First-principles data

According to r²SCAN+rVV10 with HSE06 band edges, a P43212 Cu2S (100)/P-4m2 InGaSb2 (100) [zincblende (110)] heterostructure has an Ev(Cu2S) - Ev(InGaSb2) of -0.90 eV and an Ec(Cu2S) - Ec(InGaSb2) of 0.31 eV.
At the r²SCAN+rVV10 with dielectric-dependent hybrid r²SCAN band edges level, a F-43m ZnTe (100)/F-43m InAs (100) heterostructure, coincidence cell 3 shows an Ev(ZnTe) - Ev(InAs) of 0.04 eV.
According to r²SCAN+rVV10 with HSE06 band edges, a R-3 ZnGeO3 (0001)/P-3m1 TiS2 (0001) heterostructure has an Ev(ZnGeO3) - Ev(TiS2) of -1.60 eV and an Ec(ZnGeO3) - Ec(TiS2) of 2.25 eV.
At the r²SCAN+rVV10 with HSE06 band edges level, a P2/c InNbO4 (110)/Fm-3m CsF (110) heterostructure shows an Ev(InNbO4) - Ev(CsF) of 0.79 eV and an Ec(InNbO4) - Ec(CsF) of -1.69 eV.
According to r²SCAN+rVV10 with HSE06 band edges, a Cmcm MgTi2O5 (001)/R-3m YOF (0001) heterostructure has an Ev(MgTi2O5) - Ev(YOF) of 0.86 eV and an Ec(MgTi2O5) - Ec(YOF) of -1.35 eV.
According to r²SCAN+rVV10 with HSE06 band edges, a Fm-3m MnS (100)/F-43m AlP (110) heterostructure has an Ev(MnS) - Ev(AlP) of -0.07 eV and an Ec(MnS) - Ec(AlP) of 0.49 eV.
At the r²SCAN+rVV10 with HSE06 band edges level, a Pnma SrIn2O4 (001)/I4/mmm Cs2HgO2 (001) heterostructure shows an Ev(SrIn2O4) - Ev(Cs2HgO2) of -0.74 eV and an Ec(SrIn2O4) - Ec(Cs2HgO2) of -0.66 eV.
According to r²SCAN+rVV10 with HSE06 band edges, C2/m As2Te3(100) on P-31m BaSb2O6(10-11) has an Ev(As2Te3) - Ev(BaSb2O6) of 3.03 eV and an Ec(As2Te3) - Ec(BaSb2O6) of -1.17 eV.
According to r²SCAN+rVV10 with HSE06 band edges, F-43m GaSb(110) on Aea2 Si2CN4(100) has an Ev(GaSb) - Ev(Si2CN4) of 2.03 eV and an Ec(GaSb) - Ec(Si2CN4) of -3.12 eV.
At the r²SCAN+rVV10 with dielectric-dependent hybrid r²SCAN band edges level, I-42d MgSiAs2(100) on I-42d MgGeAs2(100), fit 3 (remark: not checked against measurements) shows an Ev(MgSiAs2) - Ev(MgGeAs2) of -0.23 eV and an Ec(MgSiAs2) - Ec(MgGeAs2) of 0.06 eV.
At the r²SCAN+rVV10 with HSE06 band edges level, a P4/nmm BiOCl (001)/P63/mmc WS2 (0001) heterostructure shows an Ev(BiOCl) - Ev(WS2) of -2.81 eV.
According to r²SCAN+rVV10 with HSE06 band edges, P2/c NiWO4(120) on R-3c ScBO3(10-11) has an Ev(NiWO4) - Ev(ScBO3) of 0.73 eV and an Ec(NiWO4) - Ec(ScBO3) of -1.70 eV.